DFT results

* NaPaXe2Cl6 (Fm-3m): r2SCAN+rVV10 density 3.73 g/cm^3, atomisation energy per atom 3.34 eV/atom
* Sr2OI2 (Ibam): DD-r2SCANH with spin-orbit coupling calculated energy gap 5.19 eV
* La5AcIn2 (I4/mmm): anisotropic Eliashberg theory in r2SCAN anisotropic Eliashberg Tc (r2SCAN) 13.8 K
* NaLi3Zn2Cl8 (R-3m): r2SCAN, of the electrons alone, at long wavelengths birefringence magnitude 0.013, refractive index n 1.702